Task: estimate the DFT-LDA result for a 4-layer stack of BN in Ab Bc Cb Ac stacking (sites lettered from the bottom, anions in capitals) (remark: not checked against measurements).
Answer: lattice const. (fixed to the 1L value) 2.489 angstrom, electrostatic potential offset between vacuum plateaus (top minus bottom) 0.0 mV and OOP 2D polarization (positive when pointing up) 0.000 pC/m

Task: estimate the rev-vdW-DF2 result for a 5-layer stack of MoS2 in AbA BcB CbC BcB CaC stacking (sites labeled bottom to top, uppercase for anions and lowercase for cations) (remark: not checked against measurements).
Answer: lattice const. (fixed to the 1L value) 3.163 angstrom, interlayer binding energy per unit area per interface 22.71 meV/Å², electrostatic potential offset between vacuum plateaus (top minus bottom) -126.0 mV and OOP 2D polarization (positive when pointing up) -1.116 pC/m